Calculated properties

crystal	space group	method	remark	formation energy from the elements [eV atom⁻¹]
cubic GdLiRb<sub>2</sub>Cl<sub>6</sub>	Fm-3m	PBE+U	-	-2.48
tetragonal ordered Hg<sub>0.5</sub>Cd<sub>0.5</sub>Se<sub>0.5</sub>Te<sub>0.5</sub>	I-4m2	PBEsol+D3(BJ)	doubtful: it includes the strain energy of another functional's geometry	-0.22
monoclinic In<sub>8</sub>N<sub>5</sub>Sb<sub>3</sub>	Pm	PET-MAD-S 1.6 (machine-learned potential)	-	0.14
rhombohedral CuLiClBr	R3m	r²SCAN	doubtful: it includes the strain energy of another functional's geometry	-1.23
tetragonal Sn<sub>3</sub>Ca<sub>2</sub>BaO<sub>9</sub>	P4/mmm	PBE	-	-2.10
monoclinic InSc<sub>5</sub>N<sub>6</sub>	C2/m	AM05	doubtful: it includes the strain energy of another functional's geometry	-1.58
rhombohedral NbSiC<sub>2</sub>	R3m	PBE	-	0.09
cubic Ga<sub>2</sub>Ni<sub>3</sub>MnV<sub>2</sub>	Pn-3m	PBE	-	-0.26
Y3CdAlS7	P63	r²SCAN	doubtful: it includes the strain energy of another functional's geometry	-1.86
tetragonal LiInO	P-42m	r²SCAN	-	-1.03
tetragonal HfCrCN	P4/mmm	MACE-MPA-0 (machine-learned potential)	-	-0.81
orthorhombic MoNiO<sub>3</sub>F<sub>2</sub>	Cmcm	PBE+U	-	-2.13
tetragonal ZrPbO<sub>3</sub>	P4mm	PBE	-	-2.50
tetragonal In<sub>2</sub>NSb	P-4m2	PBE	-	0.29
tetragonal ZnAg<sub>2</sub>O<sub>4</sub>	I4<sub>1</sub>/amd	PBEsol	-	-0.38
orthorhombic HfWO<sub>4</sub>	Cmmm	PBEsol	doubtful: it includes the strain energy of another functional's geometry	-2.56